Simulation summary

cyclo[C(C(C)₂)CHCHC(CH₂)CHCH]/Ru(0001) adsorption system was studied in rev-vdW-DF2, where its d(C_ads–Ru_surf), shortest equals 1.99 Å and its longest C–C bond in the adsorbed species equals 1.50 Å.